DFT results

Formula  Space group  Method  Result
inverse perovskite Dy₃InN  -  r²SCAN  mean on site force constant (Dy) 126 N/m; mean on site force constant (In) 78 N/m; mean on site force constant (N) 138 N/m
6R-CaSi2  R-3m  HSE06 with spin–orbit coupling  undoped Seebeck coefficient (a, 300 K) -17 μV/K; undoped Seebeck coefficient (a, 600 K) -34 μV/K; undoped Seebeck coefficient (a, 900 K) -47 μV/K; undoped Seebeck coefficient (c, 300 K) 8 μV/K; undoped Seebeck coefficient (c, 600 K) 16 μV/K; undoped Seebeck coefficient (c, 900 K) 24 μV/K